At the RPBE level, CoRh (P21/m) (on the lattice of CoFe) (remark: doubtful) shows a mean Fermi velocity of 2.478 10⁵ m/s.

At the MACE-MPA-0 (machine-learned potential) level, InAuAl2P4 (Pmm2) (-2.4% uniaxial strain along [010], other dimensions held) shows an energy relative to the unstrained cell of 4.557 meV/atom and a uniaxial stress, positive in tension of -2.767 GPa.

At the DFT (LDA) level, 4H-SnS2 (P63mc) shows a volume of 21.9 Å³ per atom.

According to SCAN, Li3La (Fm-3m) has a formation energy of 0.19 eV per atom.

At the rigid-ion Morse (force field) level, GeSiO4 (F-43m) shows a shear modulus (Hill average) of 41.05 GPa, a Young's modulus (Hill average) of 110.9 GPa, an elastic constant C11 of 152.5 GPa, an elastic constant C12 of 108.9 GPa, an elastic constant C44 of 62.67 GPa and a Poisson's ratio (Hill average) of 0.350.

At the DFT (LDA) level, WS2 (P63/mmc) (+3% biaxial strain in the (0001) plane, other dimensions held) shows an energy relative to the unstrained cell of 28.39 meV/atom and a mean in-plane stress, positive in tension of 8.568 GPa.

At the GW (G₀W₀@PBEsol) level, wurtzite AlSb (P63mc) shows a calculated band gap of 1.63 eV. As measured, AlSb (sphalerite, F-43m) has a band gap of 1.58 eV (300 K, indirect).

According to SCAN, TiTaRuAl (P4mm) (remark: doubtful: it includes the strain energy of another functional's geometry) has a formation energy of -0.39 eV per atom.